Computed values

According to PET-MAD-S 1.6 (machine-learned potential), Hg3SSe2 [P31m, #157] has a bulk modulus B of 49 GPa.

At the rVV10 level, SnAsS3 [R-3] shows a bulk modulus B of 26 GPa.

According to DFT-LDA, YCd2 [Fd-3m, #227] has a bulk modulus B of 79 GPa.

At the MACE-MPA-0 (machine-learned potential) level, VCr2SiC4 [P3m1] shows a bulk modulus B of 159 GPa.

According to HSE06+D3(BJ), AsSeBr [P2_1/m, #11] has a bulk modulus B of 26 GPa.

At the DFT (PBEsol) level, Hg2Be2Se3S [Pm, #6] shows a bulk modulus B of 65 GPa.

At the PET-OMAD-S+D3(BJ) (machine-learned potential) level, CdKSb [P6_3/mmc, #194] shows a bulk modulus B of 24 GPa.

According to PET-OMat-S (machine-learned potential), TiPtSi [P63mc] has a bulk modulus B of 163 GPa.

According to DFT (PBEsol), AlAgSO5 [C2/c, #15] has a bulk modulus B of 98 GPa.

At the PET-OMat-S (machine-learned potential) level, Cu4SiGeSe6 [Cm] shows a bulk modulus B of 62 GPa.

At the DFT (PBEsol) level, CsRb2TcO4 [I-4] shows a bulk modulus B of 27 GPa.

At the PET-OMAD-S (machine-learned potential) level, Ca6Se3TeS2 [C2/m, #12] shows a bulk modulus B of 50 GPa.

At the SevenNet-l3i5 (machine-learned potential) level, Zr3C2N [I4/mmm, #139] shows a bulk modulus B of 236 GPa.

According to PET-OMAD-S (machine-learned potential), MgSeO [P213] has a bulk modulus B of 81 GPa.

According to SevenNet-l3i5 (machine-learned potential), KHgBiF6 [P-6] has a bulk modulus B of 64 GPa.

At the PET-OMat-S (machine-learned potential) level, V2PbSrO8 [P-3, #147] shows a bulk modulus B of 55 GPa.

According to rVV10, Au2Br3Cl [Pm] has a bulk modulus B of 22 GPa.

At the DFT (PBEsol) level, In2GaAl2As5 [I-4m2] shows a bulk modulus B of 64 GPa.

At the DFT (PBEsol) level, In2Ag2SeS3 [Pm, #6] shows a bulk modulus B of 55 GPa.

According to rVV10, CoPS4 [C2/m, #12] has a bulk modulus B of 50 GPa.

According to MACE-MPA-0 (machine-learned potential), chalcopyrite BeGeN2 has a bulk modulus B of 198 GPa.

At the DFT (PBEsol) level, RuHfK2O6 [Fm-3m, #225] (remark: doubtful) shows a bulk modulus B of 175 GPa.

According to PET-MAD-S 1.6 (machine-learned potential), PbNa2GeTe3Se [Cm, #8] has a bulk modulus B of 22 GPa.

At the DFT (PBEsol) level, Cd5ZnSe2Te4 [P3m1, #156] shows a bulk modulus B of 45 GPa.